DFT results

When H interface diffusion at the Cu(111) ∥ Ti(0001) CSL interface (matched at 4:3 surface cells, rotated by 30°, Ti strained by -0.6% and -0.6%) is calculated with DFT (PBEsol) (remark: the same calculation in r2SCAN missed its lab check; an idealized interface; the defect probably lies lower away from the interface), the hydrogen interstitial migration energy in the [-101] direction is 0.35 eV and the hydrogen interstitial migration energy in the [1-21] direction is 0.35 eV.
We ran r2SCAN+rVV10 on H diffusion in bulk Ir (remark: the same calculation in r2SCAN missed its lab check) and found that its hopping barrier of interstitial H is 0.33 eV.